{"compound": "Bi2YS4Cl", "space_group": "No. 12", "method": "PET-OMAD-S (machine-learned potential)", "remark": "without LO-TO splitting", "highest-frequency Γ mode without LO–TO splitting [cm-1]": 302}
{"compound": "C4H3OsO4P", "space_group": "No. 9", "system": "at the lattice parameters of C4H3FeO4P", "method": "M06-2X", "computed Eg^dir [eV]": 6.918}
{"compound": "CaLiGa3", "space_group": "No. 119", "method": "PBEsol", "remark": "without LO-TO splitting", "highest-frequency Γ mode without LO–TO splitting [cm-1]": 378}
{"compound": "ZrSnSe2Te2", "space_group": "No. 164", "system": "at the lattice parameters of ZrPtSe2Te2", "method": "HSE06", "computed bandgap [eV]": 0.00}
{"compound": "C5H9NO3S", "space_group": "No. 1", "method": "optB86b-vdW", "CBM effective mass [mₑ]": 3.32}
{"compound": "C4H4AlI3N2", "space_group": "No. 2", "method": "rVV10", "remark": "doubtful", "CBM effective mass [mₑ]": 4.07}
{"compound": "TaMoS2Se2", "system": "isolated sheet, uniaxial ε = +2% along the shortest lattice translation", "method": "BEEF-vdW", "remark": "doubtful", "workfunction [eV]": 6.14}
{"compound": "MoWTiHf2N5", "space_group": "Imm2", "method": "PBEsol", "mean atomic volume [Å³/atom]": 10.4}
{"compound": "CB4Cl6O", "space_group": "No. 160", "system": "sheared by +3% between the [0001] and [11-20] axes", "method": "rev-vdW-DF2", "remark": "doubtful: the result may have an error that comes from the set-up or the analysis", "hole effective mass mh* harmonically averaged over directions [mₑ]": 5.251}
{"compound": "MgSbS2I", "space_group": "No. 12", "method": "HSE06", "mean atomic volume [Å³/atom]": 25.6}
{"compound": "GaBAs2", "space_group": "No. 115", "method": "TASK", "computed bandgap [eV]": 1.11}
{"compound": "LaY2Co2B2O3", "space_group": "No. 139", "system": "ε_biax = +1% in the (001) plane", "method": "r2SCAN", "mean atomic volume [Å³/atom]": 12.7}
{"compound": "CrAsSe4", "space_group": "No. 12", "system": "parallel magnetic moments", "method": "MVS", "maximum site-projected spin moment [μB]": 2.914}
{"compound": "ordered Al0.5Ga0.5Se", "space_group": "No. 8", "method": "rVV10", "min. optical phonon freq. at Γ (imag. as negative) [cm-1]": 57.68}
{"compound": "KFeSe2", "space_group": "No. 15", "system": "ε_biax = -1.5% in the (001) plane", "method": "PBEsol", "mean atomic volume [Å³/atom]": 25.0}
{"compound": "NbRuFeIn", "space_group": "No. 216", "method": "HSE06", "formation enthalpy [eV atom⁻¹]": -0.01}